sarcopside-type Ni3O8P2 [P21/c], uniaxially strained by +1% along [010]
functional: DFT-PBEsol
d_max from Ni to its first coordination shell: 2.149 Å
strain averaged over the two transverse directions: -0.281 %

AgCu3Ni2Sn2 [Pm], +1% biaxial strain parallel to (001)
functional: DFT-PBEsol
d_max from Ni to its first coordination shell: 2.901 Å
strain along the (001) plane normal: -1.044 %